DFT results

formula & system & method & remark & result \\
\hline
amorphous Ga-Zn oxide (Ga:Zn = 1:5) & O atom (bonded to 1 Ga and 2 Zn at 1.80 to 1.98 Å), defect-free, quenched sample 6 & DFT (r2SCAN) & such values missed their lab check; a learned potential made the glass & ¹⁷O QCC (C_Q) 4.34 MHz; EFG asymmetry parameter η 0.33 \\
amorphous GaZnO_x (Ga/Zn = 5/1) & O atom (bonded to 3 Ga; 3.75 Å from the defect) at an O vacancy with one H 2.0 Å away (charge -1; as H on metal; the missing O was bonded to 3 Ga; the metals nearest to the vacant site are Ga at 1.2 Å, Ga at 1.5 Å, Ga at 2.9 Å, Ga at 3.3 Å and Ga at 3.5 Å) & DFT (r2SCAN) & such values missed their lab check; a learned potential made the glass; metals trap two of the electrons; includes a lasting rearrangement of the glass & ¹⁷O QCC (C_Q) 4.48 MHz; EFG asymmetry parameter η 0.71 \\
amorphous InZnO_x (In/Zn = 1/5) & O atom (bonded to 3 In and 1 Zn; 3.88 Å from the defect) at interstitial H (charge -1; as a hydroxyl; nearest metals Zn at 2.5 Å, Zn at 2.5 Å, Zn at 2.6 Å, Zn at 2.7 Å and In at 2.9 Å) & DFT (r2SCAN) & such values missed their lab check; a learned potential made the glass; it may ionize in a larger cell; metals trap two of the electrons, and in HSE06 such forms are almost never as stable as charge +1; includes a lasting rearrangement of the glass; the sign means little, as η is near 1 & ¹⁷O QCC (C_Q) 2.53 MHz; EFG asymmetry parameter η 0.95 \\
In-Ga-Zn oxide (amorphous, 10:1:1 metal atomic ratio) & O atom (bonded to 3 In and 1 Zn; 3.91 Å from the defect) at interstitial H (charge -1; as H on metal; nearest metals In at 1.9 Å, In at 2.1 Å, Ga at 2.3 Å, Ga at 2.6 Å and In at 2.8 Å) & DFT (r2SCAN) & such values missed their lab check; a learned potential made the glass; usually not the lowest form at this charge & ¹⁷O QCC (C_Q) -2.59 MHz; EFG asymmetry parameter η 0.79 \\
amorphous InGaO_x (In/Ga = 1/5) & O atom (bonded to 1 In and 2 Ga; 3.90 Å from the defect) at an O vacancy with two H 4.0 and 5.8 Å away (charge +2; as one H on metal and a hydroxyl; the missing O was bonded to 3 Ga; the metals nearest to the vacant site are Ga at 2.1 Å, Ga at 2.2 Å, Ga at 2.6 Å, Ga at 2.8 Å and Ga at 3.0 Å) & DFT (r2SCAN) & such values missed their lab check; a learned potential made the glass; includes a lasting rearrangement of the glass & ¹⁷O QCC (C_Q) 6.30 MHz; EFG asymmetry parameter η 0.29 \\
amorphous In-Ga oxide (In:Ga = 2:1) & O atom (bonded to 2 In and 1 Ga; 3.52 Å from the defect) at an O vacancy holding one H (charge +1; as H on metal; the missing O was bonded to 3 In and 1 Ga; nearest metals In at 2.2 Å, In at 2.2 Å, In at 2.2 Å, Ga at 2.3 Å and Ga at 4.0 Å) & DFT (r2SCAN) & such values missed their lab check; a learned potential made the glass & ¹⁷O QCC (C_Q) 5.10 MHz; EFG asymmetry parameter η 0.16 \\
In-Ga-Zn oxide (amorphous, 1:3:2 metal atomic ratio) & O atom (bonded to 1 Ga and 3 Zn; 2.96 Å from the defect) at an O vacancy (charge 0; the missing O was bonded to 1 Ga and 3 Zn; nearest metals Zn at 1.2 Å, Ga at 1.4 Å, Zn at 3.0 Å, Zn at 3.2 Å and Ga at 3.2 Å) & DFT (r2SCAN) & such values missed their lab check; a learned potential made the glass; includes a lasting rearrangement of the glass & ¹⁷O QCC (C_Q) 2.57 MHz; EFG asymmetry parameter η 0.29 \\
In-Ga-Zn oxide (amorphous, 3:1:2 metal atomic ratio) & O atom (bonded to 2 In and 2 Zn; 3.52 Å from the defect) at an O vacancy with one H 4.4 Å away (charge -1; as H on metal; the missing O was bonded to 3 In; the metals nearest to the vacant site are In at 1.5 Å, In at 2.2 Å, Ga at 2.5 Å, In at 2.7 Å and In at 3.5 Å) & DFT (r2SCAN) & such values missed their lab check; a learned potential made the glass; it may ionize in a larger cell; metals trap two of the electrons, and in HSE06 such forms are almost never as stable as charge +1; includes a lasting rearrangement of the glass & ¹⁷O QCC (C_Q) 2.56 MHz; EFG asymmetry parameter η 0.10 \\
amorphous InGaZnO$_4$ generated with a cooling rate of 3 K/ps & O atom (bonded to 1 In and 2 Ga; 3.52 Å from the defect) at an O vacancy (charge +2; the missing O was bonded to 2 Ga and 2 Zn; nearest metals Ga at 2.1 Å, Zn at 2.2 Å, Zn at 2.3 Å, Ga at 2.4 Å and In at 3.4 Å) & LAK on r2SCAN geometries & such values missed their lab check; a learned potential made the glass & ¹⁷O QCC (C_Q) 4.83 MHz \\
amorphous GaZnO_x (Ga/Zn = 1/2) & O atom (of a hydroxyl; neighbours Ga at 1.94 Å (which has 3 O), Ga at 1.99 Å (5 O); H at 0.974 Å; 0.97 Å from the defect) at interstitial H (charge -1; as a hydroxyl; nearest metals Ga at 2.3 Å, Ga at 2.5 Å, Ga at 2.5 Å, Zn at 3.0 Å and Zn at 3.5 Å) & DFT (r2SCAN) & such values missed their lab check; a learned potential made the glass; metals trap two of the electrons, and in HSE06 such forms are almost never as stable as charge +1 & ¹⁷O QCC (C_Q) 6.79 MHz; EFG asymmetry parameter η 0.77 \\
In-Ga-Zn oxide (amorphous, 3:2:1 metal atomic ratio) & O atom (bonded to 2 In and 1 Ga; to 2 In and 2 Ga without the defect; 3.64 Å from the defect) at interstitial H (charge -1; as a hydroxyl; nearest metals Ga at 2.5 Å, In at 2.7 Å, In at 2.9 Å, In at 2.9 Å and In at 3.0 Å) & HSE06 on r2SCAN geometries & such values missed their lab check; a learned potential made the glass; it may ionize in a larger cell; metals trap two of the electrons, and in HSE06 such forms are almost never as stable as charge +1; includes a lasting rearrangement of the glass & ¹⁷O QCC (C_Q) 5.90 MHz \\
In-Ga-Zn oxide (amorphous, 5:1:3 metal atomic ratio) & O atom (bonded to 3 In and 1 Zn; 3.10 Å from the defect) at an O vacancy holding one H (charge +1; as H on metal; the missing O was bonded to 3 In and 1 Zn; nearest metals Zn at 1.9 Å, In at 2.1 Å, In at 2.2 Å, In at 2.8 Å and Zn at 3.0 Å) & DFT (r2SCAN) & such values missed their lab check; a learned potential made the glass & ¹⁷O QCC (C_Q) 2.39 MHz; EFG asymmetry parameter η 0.37 \\
In-Ga-Zn oxide (amorphous, 2:3:1 metal atomic ratio) & O atom (bonded to 3 In and 1 Ga; 2.88 Å from the defect) at interstitial H (charge +1; as a hydroxyl; nearest metals Ga at 2.4 Å, In at 2.5 Å, Ga at 2.5 Å, Ga at 2.8 Å and Ga at 3.0 Å) & HSE06 on r2SCAN geometries & such values missed their lab check; a learned potential made the glass; includes a lasting rearrangement of the glass & ¹⁷O QCC (C_Q) -3.09 MHz \\
In-Ga-Zn oxide (amorphous, 4:2:3 metal atomic ratio) & O atom (bonded to 1 In, 1 Ga and 1 Zn; to 2 In, 1 Ga and 1 Zn without the defect; 3.54 Å from the defect) at an O vacancy with one H 2.8 Å away (charge -1; as H on metal; the missing O was bonded to 3 In; the metals nearest to the vacant site are In at 1.9 Å, In at 2.0 Å, In at 2.5 Å, In at 3.1 Å and In at 3.2 Å) & LAK on r2SCAN geometries & such values missed their lab check; a learned potential made the glass; metals trap two of the electrons, and in HSE06 such forms are almost never as stable as charge +1 & ¹⁷O QCC (C_Q) 2.85 MHz \\
amorphous In-Ga-Zn oxide (In:Ga:Zn = 1:3:6) & O atom (bonded to 1 In, 1 Ga and 2 Zn; 2.92 Å from the defect) at an O vacancy holding one H (charge -1; as H on metal; the missing O was bonded to 1 Ga and 3 Zn; nearest metals Ga at 1.8 Å, Zn at 2.0 Å, Zn at 2.0 Å, Zn at 2.6 Å and In at 3.3 Å) & LAK on r2SCAN geometries & such values missed their lab check; a learned potential made the glass; it may ionize in a larger cell; metals trap two of the electrons, and in HSE06 such forms are almost never as stable as charge +1; the sign means little, as η is near 1 & ¹⁷O QCC (C_Q) 3.18 MHz \\
In-Ga-Zn oxide (amorphous, 1:4:1 metal atomic ratio) & O atom (bonded to 3 Ga; 2.96 Å from the defect) at an O vacancy (charge 0; the missing O was bonded to 2 Ga and 1 Zn; nearest metals Zn at 1.3 Å, Ga at 1.5 Å, Ga at 2.9 Å, Ga at 3.2 Å and Ga at 3.3 Å) & DFT (r2SCAN) & such values missed their lab check; a learned potential made the glass & ¹⁷O QCC (C_Q) 6.00 MHz; EFG asymmetry parameter η 0.35 \\
amorphous GaZnO_x (Ga/Zn = 2/1) & O atom (bonded to 2 Ga and 1 Zn; 2.60 Å from the defect) at an O vacancy (charge 0; the missing O was bonded to 2 Ga and 1 Zn; nearest metals Ga at 1.2 Å, Ga at 1.5 Å, Zn at 2.7 Å, Ga at 3.5 Å and Zn at 3.6 Å) & HSE06 on r2SCAN geometries & such values missed their lab check; a learned potential made the glass; includes a lasting rearrangement of the glass & ¹⁷O QCC (C_Q) 5.44 MHz \\
amorphous InGaO_x (In/Ga = 1/1) & O atom (bonded to 2 In and 2 Ga at 1.94 to 2.21 Å) (the higher in coupling of 2 such), defect-free, melt-quenched sample 8 & DFT (r2SCAN) & such values missed their lab check; a learned potential made the glass & ¹⁷O QCC (C_Q) 2.83 MHz; EFG asymmetry parameter η 0.37 \\
In-Ga-Zn oxide (amorphous, 1:2:1 metal atomic ratio) & O atom (bonded to 1 In, 1 Ga and 2 Zn; 3.35 Å from the defect) at interstitial H (charge +1; as a hydroxyl; nearest metals Ga at 2.5 Å, In at 2.7 Å, In at 3.0 Å, Zn at 3.0 Å and Ga at 3.1 Å) & HSE06 on r2SCAN geometries & such values missed their lab check; a learned potential made the glass & ¹⁷O QCC (C_Q) -0.96 MHz \\
glassy In$_2$O$_3$ & O atom (bonded to 3 In; 3.49 Å from the defect) at interstitial H (charge -1; as a hydroxyl; nearest metals In at 2.7 Å, In at 2.8 Å, In at 2.9 Å, In at 3.2 Å and In at 3.7 Å) & DFT (r2SCAN) & such values missed their lab check; a learned potential made the glass; metals trap two of the electrons, and in HSE06 such forms are almost never as stable as charge +1 & ¹⁷O QCC (C_Q) 4.89 MHz; EFG asymmetry parameter η 0.45 \\
amorphous In-Zn oxide (In:Zn = 1:2) & O atom (bonded to 2 In and 2 Zn; 3.68 Å from the defect) at interstitial H (charge +1; as a hydroxyl; nearest metals Zn at 2.3 Å, Zn at 2.4 Å, In at 2.5 Å, Zn at 2.5 Å and Zn at 2.6 Å) & LAK on r2SCAN geometries & such values missed their lab check; a learned potential made the glass & ¹⁷O QCC (C_Q) 2.76 MHz \\
glassy Ga$_2$O$_3$ & O atom (bonded to 3 Ga; 1.82 Å from the defect) at an O vacancy (charge +2; the missing O was bonded to 3 Ga; nearest metals Ga at 1.7 Å, Ga at 2.1 Å, Ga at 2.8 Å, Ga at 3.1 Å and Ga at 3.6 Å) & LAK on r2SCAN geometries & such values missed their lab check; a learned potential made the glass; includes a lasting rearrangement of the glass & ¹⁷O QCC (C_Q) 6.25 MHz \\
In-Ga-Zn oxide (amorphous, 3:1:1 metal atomic ratio) & O atom (bonded to 2 In and 1 Ga; 2.94 Å from the defect) at an O vacancy holding one H (charge -1; as H on metal; the missing O was bonded to 3 In and 1 Ga; nearest metals Ga at 1.6 Å, In at 1.8 Å, In at 2.3 Å, In at 2.7 Å and In at 3.4 Å) & DFT (r2SCAN) & such values missed their lab check; a learned potential made the glass; metals trap two of the electrons, and in HSE06 such forms are almost never as stable as charge +1 & ¹⁷O QCC (C_Q) 5.63 MHz; EFG asymmetry parameter η 0.76 \\
amorphous InZnO_x (In/Zn = 1/1) & O atom (bonded to 3 In and 1 Zn; 3.32 Å from the defect) at interstitial H (charge +1; as a hydroxyl; nearest metals In at 2.6 Å, In at 2.7 Å, In at 2.7 Å, In at 2.8 Å and In at 2.9 Å) & LAK on r2SCAN geometries & such values missed their lab check; a learned potential made the glass & ¹⁷O QCC (C_Q) -1.87 MHz \\
amorphous GaZnO_x (Ga/Zn = 1/1) & O atom (bonded to 2 Ga and 1 Zn; 2.88 Å from the defect) at an O vacancy holding one H (charge +1; as H on metal; the missing O was bonded to 1 Ga and 3 Zn; nearest metals Ga at 1.9 Å, Zn at 2.1 Å, Zn at 2.7 Å, Ga at 2.8 Å and Zn at 3.1 Å) & HSE06 on r2SCAN geometries & such values missed their lab check; a learned potential made the glass & ¹⁷O QCC (C_Q) 5.92 MHz \\
amorphous In-Zn oxide (In:Zn = 5:1) & O atom (bonded to 4 In; 3.90 Å from the defect) at interstitial H (charge +1; as a hydroxyl; nearest metals In at 2.7 Å, Zn at 2.7 Å, In at 2.8 Å, In at 2.9 Å and In at 3.2 Å) & DFT (r2SCAN) & such values missed their lab check; a learned potential made the glass; includes a lasting rearrangement of the glass & ¹⁷O QCC (C_Q) -2.03 MHz; EFG asymmetry parameter η 0.34 \\
amorphous InGaO_x (In/Ga = 1/2) & O atom (bonded to 3 In and 1 Ga at 1.88 to 2.43 Å), defect-free, melt-quenched sample 4 & HSE06 on r2SCAN geometries & such values missed their lab check; a learned potential made the glass & ¹⁷O QCC (C_Q) -3.07 MHz \\
In-Ga-Zn oxide (amorphous, 2:1:3 metal atomic ratio) & O atom (bonded to 2 In and 3 Zn; to 1 In and 3 Zn without the defect; 3.54 Å from the defect) at an O vacancy holding one H (charge +1; as H on metal; the missing O was bonded to 1 Ga and 3 Zn; nearest metals Zn at 1.8 Å, Zn at 2.0 Å, Zn at 2.3 Å, Ga at 2.9 Å and Zn at 3.4 Å) & LAK on r2SCAN geometries & such values missed their lab check; a learned potential made the glass & ¹⁷O QCC (C_Q) 1.52 MHz \\
amorphous InGaO_x (In/Ga = 3/1) & O atom (bonded to 2 In and 1 Ga; to 3 In and 1 Ga without the defect; 3.39 Å from the defect) at interstitial H (charge +1; as a hydroxyl; nearest metals Ga at 2.4 Å, In at 2.6 Å, In at 2.7 Å, In at 2.8 Å and In at 3.1 Å) & HSE06 on r2SCAN geometries & such values missed their lab check; a learned potential made the glass & ¹⁷O QCC (C_Q) 3.18 MHz \\
In-Ga-Zn oxide (amorphous, 1:1:2 metal atomic ratio) & O atom (bonded to 1 In, 1 Ga and 1 Zn; 2.86 Å from the defect) at an O vacancy holding one H (charge -1; as H on metal; the missing O was bonded to 1 In, 1 Ga and 2 Zn; nearest metals In at 2.0 Å, Zn at 2.0 Å, Zn at 2.1 Å, Ga at 2.2 Å and Zn at 3.4 Å) & LAK on r2SCAN geometries & such values missed their lab check; a learned potential made the glass; metals trap two of the electrons, and in HSE06 such forms are almost never as stable as charge +1 & ¹⁷O QCC (C_Q) 4.84 MHz \\